Computed values

methylated a-SiO₂ representing SiOCH, with surface densities of 2.8 nm⁻² for Si-CH₃ and 1.4 nm⁻² for OH, reaction O-[C4H12NSi]* + HfCl4 → O-HfCl3* + [C4H12NSi]Cl at a full inhibitor layer of bis(dimethylamino)dimethylsilane (bound by SiMe2(NMe2)2 + H* → SiC4H12N* + C2H7N; 0.7 per nm²), 1.45 nm² slab cell, gas phase at 10 Pa
functional: transition-state theory on rev-vdW-DF2//r²SCAN+rVV10
remark: not checked against measurements; one patch of a glass that a learned potential made; the slab may have a lower form; with estimated vibrations
base-10 logarithm of the unimolecular rate constant from the adsorbed state in s⁻¹ at 250 °C: -4.3

amorphous Si3N4 with 4.3 NH2 and 4.3 NH per nm², reaction [C2F3O2]* + MoCl5 → Cl* + [C2F3O2]MoCl4 at a full inhibitor layer of CF3COOH (bound by CF3COOH + NH2* → C2O2F3* + NH3; 3.4 per nm²), 1.16 nm² cell, gas at 10 Pa
functional: transition-state theory on HSE06-D3(BJ)//r²SCAN+rVV10
remark: not checked against measurements; its edge-sharing tetrahedra may be unusually reactive; one patch of a glass that a learned potential made; the slab has a lower form; with estimated vibrations
base-10 logarithm of the unimolecular rate constant from the adsorbed state in s⁻¹ at 400 °C: -5.7